Calculated properties

When the reaction Si(nPr)(OMe)3 → Si(nPr)(OMe)2* + OMe* (Si(nPr)(OMe)3 = trimethoxy(propyl)silane) on amorphous TiO2 film surface with an areal OH density of 4.1/nm² (at a gas pressure of 10 Pa, in a 1.46 nm² simulation cell) is calculated with transition-state theory on optB88-vdW//r²SCAN+rVV10 (remark: r2SCAN+rVV10 missed its lab check on sticking probabilities; one patch of a glass that a learned potential made), the log k (base 10, k in s⁻¹) for the surface reaction from the adsorbed state at 250 °C is 7.2.

We ran r²SCAN+rVV10 on SiH2I2 adsorbate on non-crystalline Al2O3 with an areal density of 7.2 OH groups per nm² (intact molecule, surface coverage 0.90 nm^-2) (remark: not checked against measurements; partly dissociated, with a bond stretched by over 18%; one small patch, and a learned potential made the glass; the surface is metastable, as it has a lower form; a bond of the surface opens) and found that its electronic adsorption energy ΔE_ads, exothermic negative is -1.36 eV.

We ran LDA on rescaled PBEsol geometries on the non-close-packed step running along [11-2] on the (111) surface of scandium trialuminide (L12 structure, unreconstructed, one layer high, from the vicinal (132) surface with terraces 5.8 Å wide, second lowest-energy edge termination in PBEsol at midway chemical potentials, whose least coordinated atom is Al with 6 neighbours, with 0.33 fewer Sc atoms per period than the crystal and its terraces would have) (remark: the same calculation in r2SCAN+rVV10 missed its lab check) and found that its E_step per period (μ halfway between the pure-element limits) is 1587 meV, its formation energy per unit length of step edge (chemical potentials centered between the pure-element bounds) is 160.5 meV/Å, its step formation energy per period in the Al-rich limit (μ_Al of pure Al) is 1255 meV and its step formation energy per period in the Sc-rich limit (μ_Sc of pure Sc) is 1920 meV.

When HF* on Pt(111) is calculated with rev-vdW-DF2 (remark: this method missed its lab check), the adsorbate binding energy (negative = attractive) is -0.17 eV.

We ran RPBE on an ordered alloy with Ge substituting for 1 of 8 Al atoms in aluminium nitride (P63mc, #186) (wurtzite, charge-neutral Al7GeN8 supercell, space group P3m1, (10-10)[-12-10] shear, other stress components relaxed) and found that its shear stress based on instantaneous area at a shear strain γ of 1.4% is 1.06 GPa, its shear stress based on instantaneous area at a shear strain γ of 3.5% is 2.71 GPa, its shear stress based on instantaneous area at a shear strain γ of 7% is 5.76 GPa, its shear stress based on instantaneous area at a shear strain γ of 10.5% is 8.77 GPa, its shear stress based on instantaneous area at a shear strain γ of 14% is 11.5 GPa and its shear stress based on instantaneous area at a shear strain γ of 17.5% is 13.7 GPa.

When the hcp Ru(0001) / 7 S atoms per nm² / hcp Ru(0001) junction (listed from the bottom up, close-packed rows parallel) is calculated with r²SCAN + Landauer transport (remark: this method missed its lab check on sharp joins of pure metals; an idealized interface; a lower structure may exist), the specific resistance (resistance × area) is 0.772 fΩ m², the average probability of electron reflection is 56.7 % and the area-normalized Landauer conductance is 0.7347 ×10¹⁵ S/m².

We ran LAK on r²SCAN geometries on a Zn atom (neighbours O at 1.95, 1.98 and 2.02 Å; nearest metal Ga at 2.79 Å; 3.61 Å from the defect) at an O vacancy (charge +1; the missing O was bonded to 2 Ga and 1 Zn; nearest metals Ga at 2.3 Å, Zn at 2.7 Å, Ga at 3.2 Å, Ga at 3.3 Å and Zn at 3.5 Å) in amorphous-phase InGaZnO4 (remark: a learned potential made the glass; this form is never the stable one in HSE06) and found that its s-like net spin within the atom's PAW radius is 0.045 electrons, its p-electron spin moment of the atom within its PAW sphere is 0.049 electrons and its d spin density integrated over the atom's PAW sphere is 0.008 electrons.

When an In-on-C substitution in 4H-carborundum (4H phase, 1×10²⁰ cm⁻³ defects on C h sites, charge state -1, without free-carrier scattering, orientationally averaged) is calculated with r²SCAN + T-matrix and Boltzmann transport (remark: this method missed its lab check on dopants that give free carriers; the defect's scattering is probably a little low), the lattice thermal conductivity at room temperature with a boundary scattering length of 20 nm is 23.1 W/(m K), the lattice thermal conductivity at room temperature with a boundary scattering length of 100 nm is 46.4 W/(m K) and the lattice thermal conductivity at room temperature with a boundary scattering length of 1000 nm is 73.4 W/(m K).

We ran r²SCAN on an interstitial H atom in sinoite (disilicon dinitride oxide) (ground-state configuration along the migration path) (remark: a rival form or path lies close; not checked against measurements) and found that its lowest eigenvalue of the elastic dipole tensor in charge state -1, with the Fermi level at the VBM (positive for lattice expansion) is 0.6 eV, its second-largest principal value of the elastic dipole tensor Pij at q = -1 with the Fermi level at the valence band edge (positive sign for expansion) is 4.7 eV and its largest elastic dipole eigenvalue at charge -1, Fermi energy at the valence-band maximum (positive if the lattice expands) is 11.7 eV.

When the reaction Al(CH3)2* + F* + Al(CH3)3(g) → Al(CH3)3* + AlF(CH3)2(g) at a top Al atom (originally bonded to 4 F and 2 O) on amorphous form of AlOF (rebuilt surface, 1.39 nm² simulation cell) is calculated with HSE06-D3(BJ)//r²SCAN+rVV10 (remark: not checked against measurements; a state may be metastable; one site of one small amorphous model), the energy of reaction for ligand uptake is 1.71 eV.

We ran one-shot HSE06 on r²SCAN+rVV10 orbitals and geometries on a Wulff-shaped particle of tetragonal (P42/nmc) Hf0.5Zr0.5O2 (with water at a chemical potential of -1.5 eV from a free molecule's energy at 0 K, from bulk and surface energies alone) (remark: the same calculation in r2SCAN+rVV10 missed its lab check; rough under about 2 nm) and found that its equivalent sphere diameter below which it is more stable than the monoclinic (P21/c) phase (at that phase's density) is 0.77 nm.

When an ordered monolayer of the carboxylic acid C5H10O2 (R-COOH → RCOO* + ½ H2, R = butyl) on Cu(111) (clean surface) (Γ = 3.64 molecules nm⁻², 1/cell) is calculated with rev-vdW-DF2 (remark: this kind of calculation missed its lab check; such tilts were far too large), the tail tilt angle θ from the surface normal is 62 deg.

When an interstitial Cu atom in zinc-blende SiGe (F-43m, #216) (an ordered alloy, charge 0, spin 1/2, about Td symmetry, nucleus: Ge with 4 Si at 2.40 Å, 4.81 Å from the atom with the most spin, mean of 4 alike) is calculated with PBEsol on HSE06 geometries (remark: probably depends on the cell's size; the isotropic part lacks core polarization), the ⁷³Ge isotropic HF parameter a is -8.19 MHz and the b(⁷³Ge) (hyperfine tensor with A∥ = a + 2b) is -0.06 MHz.

When the Be–Xe pair (neutral atoms, isolated) (CM-frame energies, classical scattering off the repulsive wall of the lowest electronic state found) is calculated with scalar-relativistic CCSD(T) (remark: not checked against measurements; less sure, as one determinant describes the pair poorly), the σMT(E = 1000 eV) is 0.641 Å² and the σMT(E = 3000 eV) is 0.259 Å².

When BCl3 on Si(111) terminated by one H atom per surface Si atom (intact molecule, surface coverage 0.87 nm^-2) is calculated with rev-vdW-DF2//r²SCAN+rVV10 (remark: not checked against measurements), the electronic adsorption energy ΔE_ads, exothermic negative is -0.26 eV.

When the aqueous-phase Si-O bond-breaking reaction between the HF2⁻ anion and Si(OH)3-OH (3 added explicit waters, c(etchant) = 1 mol/L, along the associative path) is calculated with ωB97M-V/SMD//B3LYP-D4 (remark: this method missed its lab check), the free energy of the product complex with respect to the isolated reactants at 25 °C is -1.3 kJ/mol.